formula & space group & method & average formation energy E$_f$ for a vacancy set [eV] \\
\hline
Mn$_3$Fe$_2$Si$_3$ & No. 193 & r²SCAN & 1.37 \\
CaNdIn & No. 194 & r²SCAN & 1.75 \\
Ho3Fe2Ni7 & R-3m & r²SCAN & 1.60 \\
ErLu2Fe9 & R-3m & r²SCAN & 2.14 \\